First-principles data

compound & space group & system & theory & remark & result \\
\hline
product complex for the gas-phase protonolysis reaction GeCl$_2$(NH$_2$)$_2$ + NH$_3$ → GeCl(NH$_2$)$_3$ + HCl & - & multiplicity: singlet & r2SCAN-D4//ωB97X-D3(BJ) & not checked against measurements & enthalpy at 298 K relative to the separated reactants 17.2 kJ/mol \\
substitutional Ni on the Cu sublattice at the (211) twin boundary in θ-CuAl$_2$ & - & solute concentration at the boundary of 1 atom/0.74 nm² & DFT (PBEsol) & not checked against measurements & Rice-Wang change in the work of separation per solute atom (negative if embrittling) (solute at its most stable site on either fracture surface) 0.04 eV \\
N-vacancy defect near the interface between Si$_3$N$_4$ and GaN(1$\bar{1}$00) & - & within a-Si$_3$N$_4$, 1.3 Å beyond interface 2, first shell of 3 Si & r2SCAN meta-GGA & one site in one model; not converged with the cell's size; the same calculation in HSE06 missed its lab check & effective correlation energy U (charge 0) -0.52 eV \\
2H-Se$_2$W & No. 194 & complex formed by a P atom occupying a Se lattice site and a Re atom occupying a W lattice site (P$_{Se}$–Re$_{W}$), 2H polytype, at the measured lattice, charge 0, Cs symmetry, local vibrational mode: the highest of 3 & HSE06 hybrid DFT & - & harmonic wavenumber 394 cm-1 \\
α-cristobalite SiO$_2$(101) surface with 2.4 trimethylsiloxy and 2.4 OH groups per nm² & - & those unreacted C-H bonds that were held in place (27 per cell) around the step O-H* + HfCl4 → O-HfCl3* + HCl, simulation cell of 1.6 nm² & finite-field PBEsol & not checked against measurements; one of several forms of this termination; each bond is taken as a local mode & summed infrared intensity of their stretches (before the step, field normal to the surface) 20 km/mol \\
the aqueous cleavage of the Si-N bond of Si(OSiH3)(NH2)2-NHSiH3 (a cluster model of silicon oxynitride) by water (helped by H3PO4) & - & 3 further explicit waters, etchant at 1 mol/L, associative path & PBE0-D3(BJ)/SMD//B3LYP-D4 & this method missed its lab check; the change with temperature is unreliable; probably overstates the barrier, as another protonated group would leave first; another of the molecules may react from a side branch more easily; ωB97M-V's Si-N barriers are far below those from measured etch rates & log10 of the Eyring rate per bond in s⁻¹ (80 °C, 1 mol/L of etchant) 3.7; log10 of the Eyring rate per bond in s⁻¹ (160 °C, 1 mol/L of etchant) 5.3 \\
Co & Fm-3m & interstitial He, ferromagnetic, under 1 bar of He, if no compound forms & PBEsol on rescaled RPBE geometries & not checked against measurements & log10 of the solubility in He atoms per host atom (100 °C) -67.1; log10 of the solubility in He atoms per host atom (400 °C) -39.8; log10 of the solubility in He atoms per host atom (800 °C) -27.1 \\
amorphous In-Zn-O with In:Zn = 2:1 & - & O atom (bonded to 2 In and 1 Zn at 2.07 to 2.10 Å), undefected host, quenched structure no. 4 & r2SCAN with semicore states & such values missed their lab check; a learned potential made the glass; the sign means little, as η is near 1 & quadrupole coupling C_Q of ¹⁷O -1.33 MHz \\
2H-MoSe$_2$ & No. 194 & Be atom occupying a Mo lattice site (Be$_{Mo}$), μ$_i$ = μ$_i$(pure element) for every species & r2SCAN+rVV10 with HSE06 band edges & not checked against measurements & formation energy with Fermi level in mid gap 3.89 eV; most stable charge with Fermi level in mid gap -1 e \\
gaseous HfBr2 & - & name: hafnium dibromide & binary-encounter-Bethe (BEB) theory on G0W0 levels//ωB97X-D3(BJ) & not checked against measurements; spin-contaminated & electron-impact ionization rate coefficient (Maxwellian electrons, kT = 2 eV) 9.6e-16 m³/s; electron-impact ionization rate coefficient (Maxwellian electrons, kT = 3 eV) 6e-15 m³/s; electron-impact ionization rate coefficient (Maxwellian electrons, kT = 5 eV) 3.1e-14 m³/s; electron-impact ionization rate coefficient (Maxwellian electrons, kT = 10 eV) 1.3e-13 m³/s \\
prereaction complex for gas-phase formation of Sn(CH$_3$O)$_2$ and HCl from Sn(CH$_3$O)Cl and CH$_3$OH by protonolysis & - & multiplicity: singlet & ωB97X-D3(BJ) & - & Sn-Cl distance (bond that the reaction breaks) 2.41 Å; Sn-Cl Mayer bond order (bond that the reaction breaks) 0.87; H-O distance (bond that the reaction breaks) 0.98 Å; H-O Mayer bond order (bond that the reaction breaks) 0.89; Sn-O distance (bond that the reaction forms) 2.33 Å; Sn-O Mayer bond order (bond that the reaction forms) 0.33 \\
hydroxylated hexagonal La2O3(0001), with 10.0 OH per nm² & - & reaction O-TaCl4* + H2O → O-TaCl3(OH)* + HCl (co-reactant's ligand exchange; following O-H* + TaCl5 → O-TaCl4* + HCl; the grafted Ta is bonded to two O of the surface; one surface proton has also moved), 1.20 nm² cell & rev-vdW-DF2//r2SCAN+rVV10 & not checked against measurements & reaction energy (from the separated reactants to the separated products) 0.25 eV; reaction energy (from the separated reactants to the separated products, at the best site found) 0.15 eV; reaction energy (from the separated reactants to the adsorbed products, before desorption) -0.16 eV; desorption energy of the gaseous product 0.41 eV \\